Calculated properties

nitrided SiO$_{2}$ film on the Si(001) substrate, Si atom (bonded to 1 N at 1.76 Å and 3 Si at 2.35 to 2.52 Å; 1.2 Å into the Si from the interface) in a stack / PBEsol ΔSCF on HSE06 geometries (remark: atoms' shifts narrowly missed their lab check; one small model of the interface; the frozen core made Si's shifts 12% too large in test molecules) / silicon 2p binding energy minus its average over the interior of the Si layer: 0.72 eV / Si 2p binding-energy shift in the initial-state approximation, referenced to the mean line inside the silicon: 0.52 eV / ΔBE(Si 2p) from final-state screening (vs. silicon interior average): 0.20 eV